First-principles data

LDA predicts that cubic CeAu2Al intermetallic [Fm-3m] (remark: doubtful: it includes the strain energy of another functional's geometry) has a formation energy of -0.55 eV atom⁻¹.

optB88-vdW predicts that monoclinic lutetium tantalate [P2/c] (uniaxial [010] strain of +0.8%) has a computed band gap of 4.33 eV.

LDA predicts that Sc3GaN4 [Pmmm] has a mean atomic volume of 10.5 A^3/atom.

GFN1-xTB (tight binding) predicts that orthorhombic Ti3VCN3 [Pmm2] has a mean atomic volume of 8.7 A^3/atom.

r2SCAN gives La2Ag6AlGa3 [P-6m2] a lowest optical-branch frequency at the BZ center (negative for an imaginary mode) of 49.71 cm^-1.

PBEsol predicts that monoclinic tungsten aluminum oxide WAlO4 [C2/m] (remark: without LO-TO splitting) has a highest Γ-point phonon frequency of 874 cm^-1.

PBEsol predicts that trigonal barium zinc hydride Ba2ZnH6 [P-3m1] has an average electron effective mass of 0.36 m_e.

r2SCAN+D3(BJ)-ATM predicts that monoclinic Mg2Sc2MoWO8 [C2/m] (uniaxial [010] strain of +0.75%) (remark: not the ground state) has a magnetic moment per atom of 0.00 μB per atom.